Calculated properties

Crystal & Symmetry & Case & Method & Remark & Result \\
\hline
orthorhombic ordered Sn2.25Si0.75O4 & C222 & ε_biax = +1.5% in the (001) plane & DFT (PBEsol) & - & strain-induced change in total energy 3.501 meV atom⁻¹; average of the two in-plane principal stresses (tension taken as positive) 2.515 GPa \\
rhombohedral ordered Mg0.8Zn0.2O & R-3m & ε_biax = -3% in the (10-10) plane & rigid-ion Morse (force field) & - & strain-induced change in total energy 19.96 meV atom⁻¹; average of the two in-plane principal stresses (tension taken as positive) -11.90 GPa \\
tetragonal SrLaGaO4 & I4mm & (110)-plane biaxial strain: +1.5%, cell clamped out of plane & DFT (PBEsol) & - & strain-induced change in total energy 6.027 meV atom⁻¹; average of the two in-plane principal stresses (tension taken as positive) 5.036 GPa \\
rhombohedral LaAlO3 & R-3c & [11-20] axis strained uniaxially by +2.25% & MACE-MPA-0 (machine-learned potential) & - & strain-induced change in total energy 4.665 meV atom⁻¹; σ (uniaxial, tension positive) 6.215 GPa \\
Al2PAs & P-4m2 & +3% shear strain between [001] and [110] & DFT (PBE) & - & strain-induced change in total energy 3.460 meV atom⁻¹; τ 1.668 GPa \\
hexagonal LiBaP & P-62m & ε_biax = +2.4% in the (0001) plane & MACE-MPA-0 (machine-learned potential) & - & strain-induced change in total energy 5.374 meV atom⁻¹; average of the two in-plane principal stresses (tension taken as positive) 1.331 GPa \\
trigonal LaLuO3 & P3m1 & [11-20] axis strained uniaxially by +0.75% & PET-OMat-S (machine-learned potential) & - & strain-induced change in total energy -0.122 meV atom⁻¹; σ (uniaxial, tension positive) -0.306 GPa \\
rhombohedral KNbO3 & R3m & [0001] axis strained uniaxially by -2% & PET-MAD-S 1.6 (machine-learned potential) & - & strain-induced change in total energy 3.039 meV atom⁻¹; σ (uniaxial, tension positive) -3.797 GPa \\
hexagonal ReWS2Se2 & P-6m2 & [1-100] axis strained uniaxially by +2% & DFT-LDA & doubtful: it includes the strain energy of another functional's geometry & strain-induced change in total energy 17.01 meV atom⁻¹ \\
rhombohedral La2NiZnO6 & R-3 & [0001] axis strained uniaxially by +3% & MACE-MPA-0 (machine-learned potential) & - & strain-induced change in total energy 5.624 meV atom⁻¹; σ (uniaxial, tension positive) 4.880 GPa \\
orthorhombic MgZn2O3 & Imm2 & [010] axis strained uniaxially by +1% & rigid-ion Morse (force field) & - & strain-induced change in total energy 0.340 meV atom⁻¹; σ (uniaxial, tension positive) 0.891 GPa \\
monoclinic ordered Zr0.5Ti0.5Si2 & C2/m & ε_biax = -0.5% in the (010) plane & PET-MAD-S 1.6 (machine-learned potential) & - & strain-induced change in total energy 0.526 meV atom⁻¹; average of the two in-plane principal stresses (tension taken as positive) -1.096 GPa \\
orthorhombic CrFeNi2 & Pmmm & ε_biax = +1.6% in the (001) plane & MEAM (force field) & - & strain-induced change in total energy 5.270 meV atom⁻¹; average of the two in-plane principal stresses (tension taken as positive) 4.553 GPa \\
4H-Ge & - & ε_biax = -2% in the (0001) plane & PW91 & - & strain-induced change in total energy 9.162 meV atom⁻¹; average of the two in-plane principal stresses (tension taken as positive) -3.160 GPa \\
NbVN2 & P3m1 & -1% biaxial strain in the (0001) plane & PET-OMAD-S (machine-learned potential) & - & strain-induced change in total energy 3.756 meV atom⁻¹; average of the two in-plane principal stresses (tension taken as positive) -6.427 GPa \\
cubic BaSnO3 & - & ε_biax = -1% in the (111) plane & rigid-ion Morse (force field) & - & strain-induced change in total energy 2.845 meV atom⁻¹; average of the two in-plane principal stresses (tension taken as positive) -3.296 GPa \\